Simulation summary

Calculations on HfLi2Ba2S5 in No. 12 with HSE06 yield a calculated bandgap energy of 1.92 eV.

Calculations on a (010) slab of Al3GaInSb5 in No. 44 (film 8.8 angstroms in thickness) with PBEsol yield a calculated bandgap energy of 0.61 eV.

With r2SCAN, we obtain for a (010) slab of FeSr2BaO5 in No. 71 (film 11.7 angstroms in thickness) a calculated bandgap energy of 0.00 eV.

With PBEsol, we obtain for a (010) slab of RhCs4O4 in No. 12 (film 9.9 angstroms in thickness) (remark: doubtful: the gap is so narrow that the bands may be crossed or inverted) a calculated bandgap energy of 0.05 eV.

Calculations on MoW3O8F8 in Imm2 with HSE06 yield a calculated bandgap energy of 3.92 eV.

Calculations on Ag5Zr in No. 123 with HSE06 yield a calculated bandgap energy of 0.00 eV.

Calculations on In3Ga2As2Sb3 in R3m with HISS yield a calculated bandgap energy of 0.24 eV.

With HSE06, we obtain for B3AlNAsP2 in Pm a calculated bandgap energy of 0.79 eV.